## hydroxylated monoclinic HfO2(001), with 7.6 bridging OH per nm², band of the Hf-Cl stretch of Cl bonded to Hf (mixed with the Hf-O stretch of OH bonded to two Hf; one mode per cell) at the reacting site before the step O-H* + (O)2HfCl2* → (O)3HfCl* + HCl (earlier: HfCl4 binds at O-H and loses Cl as HCl, then the grafted group loses Cl as HCl to another O-H; one surface proton had also moved), 1.1 nm² cell
PBEsol results
average length of the bonds undergoing the stretching vibration: 2.353 Å